[r2SCAN] rhombohedral SrHfO3 (strontium hafnate) [R-3c], Hf-site vanadium, 1/6 substitution: net spin magnetisation per cell = 1 Bohr magnetons, highest spin magnetic moment among all atomic sites = 0.855 Bohr magnetons
[LDA] TaCo4Ag [F-43m], Cu substituting for Ag, 1 in 4 (remark: doubtful): net spin magnetisation per cell = 5.274 Bohr magnetons
[HSE06] zinc-blende gallium nitride [F-43m], Ga-site Cr (CrGa), 1/27 substitution: net spin magnetisation per cell = 3 Bohr magnetons, highest spin magnetic moment among all atomic sites = 2.778 Bohr magnetons
[PBEsol] ScIn2AlN4 [R-3m], neutral N vacancy (next to 3 In and 3 Sc), 32-atom cell (remark: doubtful: the moment doesn't fit the electron count, so bands are partly filled on this k-mesh): net spin magnetisation per cell = 0.865 Bohr magnetons, highest spin magnetic moment among all atomic sites = 0.079 Bohr magnetons
[PBEsol] Nb3Mn5Co3Al [P3m1], neutral Nb-on-Mn antisite (next to 3 Co, 3 Mn and 6 Nb), 36-atom cell (remark: doubtful): net spin magnetisation per cell = 2.354 Bohr magnetons
[r2SCAN] CsCoC4O4 [I-4], N substituting for O, 1 in 16: net spin magnetisation per cell = 1 Bohr magnetons, highest spin magnetic moment among all atomic sites = 0.745 Bohr magnetons
[SCAN+rVV10] hexagonal Ga4Se3S [P-6m2], neutral Ga-on-Se antisite defect (GaSe) (site 3 of 3), supercell size: 48 atoms (remark: doubtful: the moment doesn't fit the electron count, so bands are partly filled on this k-mesh): net spin magnetisation per cell = 0.754 Bohr magnetons, highest spin magnetic moment among all atomic sites = 0.127 Bohr magnetons
[PBEsol+SOC] andalusite (Al2SiO5), Al-site Cr (CrAl) (6-fold site), 1/8 substitution: net spin magnetisation per cell = 3 Bohr magnetons, highest spin magnetic moment among all atomic sites = 2.755 Bohr magnetons, largest orbital moment magnitude on any atom = 0.038 Bohr magnetons
[HSEsol] monoclinic FeTeSe [P2/m], Se-site Br (BrSe), 1/8 substitution: net spin magnetisation per cell = 1 Bohr magnetons, highest spin magnetic moment among all atomic sites = 0.484 Bohr magnetons
[PBEsol] orthorhombic InAl6N7 [Imm2], Al-site Mg (MgAl) (site 2 of 3), 16.7% Mg doping (remark: doubtful: the moment doesn't fit the electron count, so bands are partly filled on this k-mesh): net spin magnetisation per cell = 0.898 Bohr magnetons, highest spin magnetic moment among all atomic sites = 0.341 Bohr magnetons
[LDA] vacancy-ordered double perovskite cesium tellurium bromide [Fm-3m], neutral missing Cs atom (VCs), supercell size: 36 atoms (remark: doubtful: the moment doesn't fit the electron count, so bands are partly filled on this k-mesh): net spin magnetisation per cell = 0.760 Bohr magnetons, highest spin magnetic moment among all atomic sites = 0.029 Bohr magnetons
[r2SCAN] beta-Si3N4 [P63/m], Cd substituting for Si, 1 in 18: net spin magnetisation per cell = 2 Bohr magnetons, highest spin magnetic moment among all atomic sites = 0.507 Bohr magnetons